Simulation summary

| compound | symmetry | theory | result |
|---|---|---|---|
| CaRhBi | Pnma | r²SCAN | worst-axis ρ0λ 25.6 ×10⁻¹⁶ Ω m² |
| Fr₃MoCl₆ | No. 163 | r2SCAN+U+rVV10 | ΔHf -1.86 eV per atom |